SCAN gives Mn3SnN (space group Pm-3m) (remark: doubtful) a volume of 14 Å3/atom.